Calculations on Ta3CSe3 in R-3, #148 with r2SCAN+rVV10 yield a mean net atomic charge of Ta from Bader analysis of 1.47 e, a mean net atomic charge of C from Bader analysis of -2.10 e and a mean net atomic charge of Se from Bader analysis of -0.77 e.
With r²SCAN, we obtain for YMgAl in P-62m a mean net atomic charge of Y from Bader analysis of 1.46 e, a mean net atomic charge of Mg from Bader analysis of 1.34 e and a mean net atomic charge of Al from Bader analysis of -2.80 e.
With r²SCAN, we obtain for CaLaPt8B2 (calcium lanthanum platinum boride) in P6/mmm, #191 a mean net atomic charge of Ca from Bader analysis of 1.46 e, a mean net atomic charge of La from Bader analysis of 1.77 e, a mean net atomic charge of Pt from Bader analysis of -0.49 e and a mean net atomic charge of B from Bader analysis of 0.36 e.
With r2SCAN+rVV10, we obtain for CsSrI3 in Cmcm a mean net atomic charge of Cs from Bader analysis of 0.82 e, a mean net atomic charge of Sr from Bader analysis of 1.55 e and a mean net atomic charge of I from Bader analysis of -0.79 e.
Calculations on intermetallic Sc2MoMn3 in C2/m, #12 with r²SCAN yield a mean net atomic charge of Sc from Bader analysis of 1.44 e, a mean net atomic charge of Mo from Bader analysis of -1.13 e and a mean net atomic charge of Mn from Bader analysis of -0.59 e.
Calculations on V3OF11 in P21 with r2SCAN+U+rVV10 yield a mean net atomic charge of V from Bader analysis of 2.46 e, a mean net atomic charge of O from Bader analysis of -0.78 e and a mean net atomic charge of F from Bader analysis of -0.60 e.
With r2SCAN+rVV10, we obtain for YInTe2 (yttrium indium telluride) in Amm2, #38 a mean net atomic charge of Y from Bader analysis of 1.76 e, a mean net atomic charge of In from Bader analysis of 0.31 e and a mean net atomic charge of Te from Bader analysis of -1.04 e.
Calculations on RbTb(SeO4)2 in P-3, #147 with r²SCAN yield a mean net atomic charge of Rb from Bader analysis of 0.91 e, a mean net atomic charge of Tb from Bader analysis of 2.34 e, a mean net atomic charge of Se from Bader analysis of 3.02 e and a mean net atomic charge of O from Bader analysis of -1.16 e.
Calculations on La3AuSi3 (lanthanum gold silicide) in Imm2, #44 with r²SCAN yield a mean net atomic charge of La from Bader analysis of 1.38 e, a mean net atomic charge of Au from Bader analysis of -1.43 e and a mean net atomic charge of Si from Bader analysis of -0.90 e.
Calculations on KIO4 (potassium periodate) in I41/a, #88 with r²SCAN yield a mean net atomic charge of K from Bader analysis of 0.90 e, a mean net atomic charge of I from Bader analysis of 3.40 e and a mean net atomic charge of O from Bader analysis of -1.08 e.
Calculations on TiTa2O6 in C2/m with r2SCAN+U yield a mean net atomic charge of Ti from Bader analysis of 2.10 e, a mean net atomic charge of Ta from Bader analysis of 2.83 e and a mean net atomic charge of O from Bader analysis of -1.29 e.
With r2SCAN+rVV10, we obtain for W3MoTe6Se2 in P-6m2, #187 a mean net atomic charge of W from Bader analysis of 0.71 e, a mean net atomic charge of Mo from Bader analysis of 1.11 e, a mean net atomic charge of Te from Bader analysis of -0.35 e and a mean net atomic charge of Se from Bader analysis of -0.57 e.